An isolated sheet of SbInSeTe2 was studied in HSEsol (remark: doubtful), where its EA equals 4.30 eV. cubic antiperovskite Na3OCl (+2% biaxial strain in the (111) plane, other dimensions held) was studied in GW (G₀W₀@PBEsol), where its calculated minimum direct band gap equals 3.933 eV. Within PET-OMat-S (machine-learned potential), sodium niobate (R3m) (+2.25% shear strain between [1-100] and [11-20]) is found to have an E_strained − E_unstrained of 1.083 meV per atom and a shear component of the stress tensor of 1.179 GPa. Zn3Cd3STe5 (P3m1) was studied in DFT (r2SCAN), where its average electron effective mass equals 0.13 m0.